Simulation summary

Q: What does HSE06 give for RbSeO₂F [Cmc2₁, #36]?
A: The computed minimum direct band gap is 4.23 eV.

Q: What does HSE06 give for Li₂MgSiS₄ [I4̄2m, #121]?
A: The computed minimum direct band gap is 4.53 eV.